Relaxed structures from a DFT study of gaseous MnCp(C2H4)(CO)2; name: dicarbonyl(cyclopentadienyl)(ethylene)manganese

They can include metastable forms and fragments. An ion may have rearranged or come apart. Learned potentials proposed many of the starting structures.

The neutral form of MnCp(C2H4)(CO)2 (9 C, 9 H, 1 Mn and 2 O atoms, singlet), relaxed in ωB97X-D3(BJ):
21
pbc="F F F"
Mn 0.293 0.106 0.239
C -1.687 0.374 -0.597
C -1.518 1.196 0.547
C -1.249 0.352 1.668
C -1.263 -0.996 1.201
C -1.529 -0.982 -0.193
H -1.901 0.722 -1.606
H -1.582 2.283 0.567
H -1.086 0.677 2.694
H -1.097 -1.885 1.809
H -1.598 -1.856 -0.839
C 1.291 -0.972 -1.295
C 1.132 0.36 -1.695
H 2.288 -1.34 -1.035
H 0.615 -1.745 -1.667
H 0.332 0.637 -2.385
H 2.007 1.014 -1.743
C 1.187 1.629 0.505
O 1.715 2.633 0.691
C 1.468 -0.801 1.233
O 2.181 -1.406 1.901

The cation of MnCp(C2H4)(CO)2 (9 C, 9 H, 1 Mn and 2 O atoms, charge +1, doublet), relaxed in ωB97X-D3(BJ):
21
pbc="F F F"
Mn 0.199 -0.216 -0.124
C -0.162 1.848 0.451
C -1.341 1.31 -0.149
C -1.017 0.916 -1.47
C 0.374 1.185 -1.685
C 0.886 1.791 -0.495
H -0.078 2.229 1.47
H -2.322 1.236 0.317
H -1.706 0.484 -2.196
H 0.928 1.021 -2.609
H 1.909 2.134 -0.34
C -0.946 -0.911 1.631
C 0.206 -1.655 1.628
H -1.869 -1.302 1.191
H -1.054 -0.057 2.303
H 0.236 -2.665 1.209
H 1.043 -1.383 2.278
C 1.995 -0.708 -0.083
O 3.097 -0.972 -0.085
C -0.098 -1.706 -1.275
O -0.28 -2.578 -1.968

The anion of MnCp(C2H4)(CO)2 (9 C, 9 H, 1 Mn and 2 O atoms, charge -1, doublet), relaxed in ωB97X-D3(BJ):
21
pbc="F F F"
Mn 0.136 0.481 1.091
C -1.618 0.729 -0.155
C -1.87 1.37 1.102
C -1.844 0.375 2.116
C -1.534 -0.872 1.508
C -1.408 -0.658 0.096
H -1.595 1.221 -1.127
H -2.061 2.433 1.251
H -1.965 0.55 3.186
H -1.423 -1.827 2.022
H -1.182 -1.421 -0.65
C 1.775 -1.478 -2.32
C 1.282 -0.261 -2.56
H 1.923 -1.826 -1.292
H 2.056 -2.159 -3.133
H 1.137 0.107 -3.583
H 1.011 0.401 -1.728
C 1.208 1.861 0.87
O 1.931 2.775 0.691
C 1.548 -0.55 1.268
O 2.493 -1.252 1.345

The neutral form of Mn(C2H4)(CO)2 (4 C, 4 H, 1 Mn and 2 O atoms, quartet), relaxed in ωB97X-D3(BJ):
11
pbc="F F F"
Mn -0.252 0.635 -0.726
C 0.696 -0.958 0.288
C -0.196 -0.312 1.162
H 1.764 -0.785 0.376
H 0.429 -1.914 -0.152
H 0.183 0.361 1.925
H -1.152 -0.769 1.398
C 0.813 0.042 -2.167
O 1.501 -0.399 -2.964
C -1.519 1.746 0.125
O -2.268 2.354 0.736

The cation of Mn(C2H4)(CO)2 (4 C, 4 H, 1 Mn and 2 O atoms, charge +1, quintet), relaxed in ωB97X-D3(BJ):
11
pbc="F F F"
Mn 0.342 -0.692 -0.445
C 0.176 1.204 0.563
C -1.057 0.575 0.593
H 0.827 1.187 1.432
H 0.379 1.992 -0.158
H -1.841 0.861 -0.103
H -1.391 0.053 1.485
C 2.382 -0.277 -0.811
O 3.451 0.008 -0.969
C -1.203 -2.105 -0.736
O -2.066 -2.808 -0.852

The anion of Mn(C2H4)(CO)2 (4 C, 4 H, 1 Mn and 2 O atoms, charge -1, triplet), relaxed in ωB97X-D3(BJ):
11
pbc="F F F"
Mn -0.136 0.249 -0.343
C 0.932 -1.148 0.686
C -0.026 -0.478 1.557
H 1.995 -0.94 0.813
H 0.751 -2.187 0.405
H 0.345 0.216 2.312
H -0.898 -1.033 1.906
C 0.198 0.512 -2.153
O 0.276 0.805 -3.283
C -1.365 1.586 -0.739
O -2.071 2.418 -1.16

The neutral form of MnCp(CO)2 (7 C, 5 H, 1 Mn and 2 O atoms, triplet), relaxed in ωB97X-D3(BJ):
15
pbc="F F F"
Mn -0.207 0.551 -0.548
C -0.902 -1.032 0.783
C 0.038 -1.535 -0.154
C 1.287 -0.852 0.064
C 1.102 0.061 1.134
C -0.256 -0.023 1.555
H -1.947 -1.33 0.872
H -0.137 -2.324 -0.885
H 2.217 -1.037 -0.473
H 1.85 0.745 1.535
H -0.715 0.562 2.353
C 0.145 0.538 -2.352
O 0.404 0.456 -3.465
C -1.146 2.13 -0.317
O -1.732 3.089 -0.102

The cation of MnCp(CO)2 (7 C, 5 H, 1 Mn and 2 O atoms, charge +1, quartet), relaxed in ωB97X-D3(BJ):
15
pbc="F F F"
Mn -0.216 0.546 -0.513
C -0.052 -1.601 -0.072
C 1.255 -0.995 0.019
C 1.224 -0.038 1.054
C -0.112 0.002 1.572
C -0.878 -1.011 0.906
H -0.334 -2.393 -0.767
H 2.119 -1.258 -0.594
H 2.053 0.595 1.376
H -0.46 0.627 2.396
H -1.926 -1.247 1.095
C -0.078 0.58 -2.491
O 0.019 0.559 -3.611
C -1.065 2.317 -0.276
O -1.548 3.316 -0.095

The anion of MnCp(CO)2 (7 C, 5 H, 1 Mn and 2 O atoms, charge -1, doublet), relaxed in ωB97X-D3(BJ):
15
pbc="F F F"
Mn -0.253 0.481 -0.54
C 0.821 0.26 1.331
C -0.505 -0.25 1.514
C -0.671 -1.367 0.652
C 0.522 -1.526 -0.103
C 1.457 -0.531 0.329
H 1.259 1.102 1.866
H -1.251 0.143 2.206
H -1.585 -1.952 0.533
H 0.701 -2.282 -0.868
H 2.473 -0.407 -0.046
C -0.077 0.62 -2.287
O 0.045 0.726 -3.455
C -1.167 1.986 -0.557
O -1.772 2.998 -0.574
